Computed values

1. Zr$_{2}$CI$_{2}$ (0001) surface (P$\bar{3}$m1): r2SCAN+D4 surface formation energy 0.12 J/m^2
2. ZnIn3As3Te (R3m), (01-12) surface: r2SCAN+rVV10 surface formation energy 0.67 J/m^2
3. Nb$_{5}$TcNi$_{2}$B$_{6}$ (11$\bar{2}$) surface (Cm), spin-unpolarized: PBEsol surface formation energy 3.57 J/m^2
4. orthorhombic MgGeN$_{2}$ (100) surface: r2SCAN surface formation energy 1.84 J/m^2
5. GeF$_{2}$ (010) surface (P2$_{1}$2$_{1}$2$_{1}$): r2SCAN+D4 surface formation energy 0.21 J/m^2
6. BaBiFeTiO$_{6}$ (001) surface (Pmc2$_{1}$): r2SCAN+U (remark: may be polar) surface formation energy 1.17 J/m^2
7. alpha-SnWO$_{4}$ (121) surface: r2SCAN surface formation energy 0.40 J/m^2
8. Pb$_{3}$MoO$_{6}$ (01$\bar{1}$) surface (P$\bar{1}$): r2SCAN surface formation energy 0.32 J/m^2
9. rock-salt SnP (311) surface (Fm$\bar{3}$m): PBEsol surface formation energy 0.70 J/m^2
10. Cs$_{3}$NbTe$_{4}$ (021) surface (Pnma): r2SCAN+rVV10 surface formation energy 0.26 J/m^2
11. Ti$_{5}$NbTe$_{2}$ (001) surface (P$\bar{4}$m2): r2SCAN+rVV10 surface formation energy 1.77 J/m^2
12. Mg$_{2}$Hg (001) surface (P4/nmm): r2SCAN surface formation energy 0.65 J/m^2